| formula | symmetry | system | theory | DOS within ~0.2 eV of EF [states/eV per atom] |
|---|---|---|---|---|
| Hf6NiPt | Pm-3 | - | DFT-PBEsol | 1.134 |
| LaRu2SiAs | I4mm | at 6 GPa | DFT (r2SCAN) | 0.409 |
| Ta2BeCo3 | R-3m | - | DFT (LDA) | 0.960 |
| transjordanite (dinickel phosphide) | - | - | DFT-PBEsol | 0.604 |